- adsorbate-free Ru(0001), band of the bend of CH bonded to two C and Ru (the 5th highest in wavenumber of 7 such; one mode per cell) at the reacting site after the step C5H5* → C5H4* + H* (earlier: Cp is adsorbed alone), 1.0 nm² supercell: rev-vdW-DF2 (remark: not checked against measurements; the product may have lower forms) surface-normal component of the infrared intensity per cell 0.0 km/mol
- hydroxylated α-Al₂O₃(0001) surface with 15.3 bridging OH groups per nm², band of the O-H stretch of weakly hydrogen-bonded OH bonded to two Al (2 modes per cell) at the reacting site before the step O-H* + (O)2MoF4* → (O)3MoF3* + HF (earlier: MoF6 binds at O-H and loses F as HF, then the grafted group loses F as HF to another O-H), 1.4 nm² supercell: GGA-PBEsol (remark: not checked against measurements; rough, from few k-points) sum of the two in-plane components of the infrared intensity per cell 28 km/mol
- (101) surface of α-cristobalite SiO₂ with 4.9 Q³ silanols/nm², band of the umbrella of CH3 bonded to C (3 modes per cell) at the reacting site after the step O-HfCl3* + tBuOH → O-HfCl2(OtBu)* + HCl (earlier: HfCl4 binds at O-H and loses Cl as HCl), 1.6 nm² supercell: r2SCAN+rVV10 (remark: not checked against measurements; the product may have lower forms) surface-normal component of the infrared intensity per cell 15 km/mol
- hydroxylated (1̄11) face of monoclinic-phase HfO₂ with singly coordinated OH at 2.3 nm⁻² and bridging OH at 2.3 nm⁻², band of the Si-O stretch of O bonded to Hf and Si (one mode per cell) at the reacting site after the step O-H* + SiMe3Cl → O-SiMe3* + HCl, 1.3 nm² supercell: r2SCAN+rVV10 (remark: not checked against measurements; the product may have lower forms) surface-normal component of the infrared intensity per cell 170 km/mol
- Si(110) slab with H atoms on the remaining surface sites, band of the antisymmetric Ge-H stretch of GeH3 bonded to Ge (2 modes per cell) at the reacting site after the step Ge2H6(g) → Ge2H5* + H* (at two bonded surface atoms (bare Si and bare Si)), 1.3 nm² supercell: r2SCAN+rVV10 (remark: not checked against measurements; the product may have lower forms) surface-normal component of the infrared intensity per cell 41 km/mol
- β-Si₃N₄(0001) functionalized with NH₂ at 6.0/nm² and NH at 6.0/nm², band of the scissor of NH2 bonded to Si (one mode per cell) at the reacting site after the step N-H* + SiMe3Cl → N-SiMe2Cl* + CH4, 1.5 nm² supercell: GGA-PBEsol (remark: not checked against measurements; the product may have lower forms; rough, from few k-points) sum of the two in-plane components of the infrared intensity per cell 12 km/mol
- a-InGaZnO₄ terminated by OH at an areal density of 6.9 nm⁻², band of the bend of OH bonded to Ga and In (the 2nd highest in wavenumber of 3 such; one mode per cell) at the reacting site after the step O-H* + O-SiH2(NEt2)* → (O)2SiH2* + HNEt2 (earlier: SiH2(NEt2)2 binds at O-H and loses NEt2 as HNEt2), 1.2 nm² supercell: GGA-PBEsol (remark: not checked against measurements; one small patch, and a learned potential made the glass; the product may have lower forms; rough, from few k-points) sum of the two in-plane components of the infrared intensity per cell 260 km/mol
- Ir(111) covered by a quarter monolayer of fcc-hollow O in a (2×2) structure, band of the C-C stretch of CH bonded to two C and Ru (mixed with the bend of CH bonded to two C and Ru; the 2nd highest in wavenumber of 4 such; 5 modes per cell) at the reacting site after the step Ru(EtCp)2 → C14H17Ru* + H* (Ru(EtCp)2 dissociates at a C-H bond of an ethyl's CH3), 1.0 nm² supercell: rev-vdW-DF2 (remark: not checked against measurements; the product may have lower forms) surface-normal component of the infrared intensity per cell 1.0 km/mol
- bare Mo(110), band of the Si-Cl stretch of Cl bonded to Si (mixed with the symmetric Mo-Si stretch of Si bonded to Cl and three Mo; one mode per cell) at the reacting site before the step SiH2Cl* → SiH2* + Cl* (earlier: SiH2Cl2 dissociates at its bond to Cl), 1.1 nm² cell: GGA-PBEsol (remark: not checked against measurements) surface-normal component of the infrared intensity per cell 70 km/mol
- dimerized Ge(100)-(2×1) slab with one Ge–SH and one Ge–H bond per dimer (all Ge–SH on the same side of the row), band of the bend of SH bonded to Ge (2 modes per cell) at the reacting site before the step S-H* + MoO2Cl2 → S-MoO2Cl* + HCl, 1.3 nm² supercell: GGA-PBEsol (remark: not checked against measurements) surface-normal component of the infrared intensity per cell 1.1 km/mol